{"compound": "V2Ru3As2", "space_group": "R3m, No. 160", "method": "HSE06 hybrid DFT", "calculated bandgap [eV]": 0.35}
{"compound": "IrAuIn3", "space_group": "P2, No. 3", "method": "r2SCAN meta-GGA", "formation energy per atom [eV atom⁻¹]": -0.18}
{"compound": "Mg3GeN", "space_group": "Pm-3m, No. 221", "method": "r2SCAN meta-GGA", "unscreened Drude plasma frequency ħω_p [eV]": 4.20, "lowest plasmon energy [eV]": 14.98, "Q_LSP (−ε′/ε″) at 633 nm": 0.31, "absorptance averaged over the solar spectrum in the opaque limit [%]": 49, "luminous transmittance T_lum for a 10 nm thin film [%]": 77, "mean imaginary part of the interband dielectric function from 800 to 2500 nm": 20}
{"compound": "C26H36N4O8Zn", "space_group": "P-1, No. 2", "method": "r2SCAN+rVV10", "hole DOS effective mass [m_e]": 5.0, "N_V (300 K) [cm^-3]": 2.8e+20, "energy offset between the first and second valence bands [eV]": 0.08}
{"compound": "BaLaZnRuO6", "space_group": "I-4", "method": "r2SCAN shifted to the HSE06 gap", "calculated offset of the absorption onset above the band gap [eV]": 0.18, "direct optical absorption onset E_onset at 10 μm⁻¹ [eV]": 3.02, "direct-transition absorption coefficient α(589 nm) [per μm]": 0.00, "theoretical maximum power conversion efficiency of a 0.5 μm thick solar cell from direct absorption [%]": 6.9}
{"compound": "ZnNi2O4", "space_group": "I41/a, No. 88", "method": "r2SCAN+U", "C16 [GPa]": -2.6}
{"compound": "PtSbSe", "space_group": "P3m1, No. 156", "method": "r2SCAN meta-GGA", "average partial charge on platinum by Bader partitioning [e]": -0.47, "average partial charge on antimony by Bader partitioning [e]": 0.80, "average partial charge on selenium by Bader partitioning [e]": -0.33}
{"compound": "C7H20ClO2PSi2", "space_group": "P-1", "method": "r2SCAN+rVV10", "bulk modulus B_0 [GPa]": 8}